Simulation summary

Task: estimate the HSE result for Ba₂P₇Cl [P2₁/m, monoclinic].
Answer: calculated E_gap 2.1 eV

Q: What does r²SCAN give for Sc₇Rh₂Bi₂ [Imm2, orthorhombic]?
A: The calculated E_gap is 0.0 eV.

Task: estimate the HSE result for C₁₀H₂₂Cl₂CuN₂ [C2, monoclinic].
Answer: calculated E_gap 3.0 eV

Task: estimate the HSE result for TlIn2WF8 [C2/m].
Answer: calculated E_gap 0.9 eV

Task: estimate the HSE result for Ba₃Pu₂O₇ [I4/mmm, tetragonal].
Answer: calculated E_gap 3.5 eV

Task: estimate the HSE result for ZrFe₅Si₃ [P4/mmm, tetragonal].
Answer: calculated E_gap 0.0 eV

Q: What does HSE give for KYCdBr6 [P-31c]?
A: The calculated E_gap is 4.7 eV.

Task: estimate the HSE result for Eu₂SI [R3̄m, rhombohedral].
Answer: calculated E_gap 0.0 eV

Q: What does HSE give for VS₃O₉ [Cc, monoclinic]?
A: The calculated E_gap is 1.6 eV.

Q: What does HSE give for K₄HgBi₂ [R3̄m, rhombohedral]?
A: The calculated E_gap is 1.0 eV.

Task: estimate the HSE result for K₂AgAuS₂ [C2/m, monoclinic].
Answer: calculated E_gap 3.1 eV

Q: What does HSE give for VTe₂ [P6̄m2, hexagonal]?
A: The calculated E_gap is 0.2 eV.

Task: estimate the r²SCAN result for CaYPd [I4mm, tetragonal].
Answer: calculated E_gap 0.0 eV

Task: estimate the r²SCAN result for Nb₃MnIr₄ [Pmma, orthorhombic].
Answer: calculated E_gap 0.0 eV

Task: estimate the HSE result for Eu(NH₃)₂(BH₄)₂ [Pbcn, orthorhombic].
Answer: calculated E_gap 3.4 eV

Task: estimate the r²SCAN result for Ni₂IrZn₆ [P3̄m1, trigonal].
Answer: calculated E_gap 0.0 eV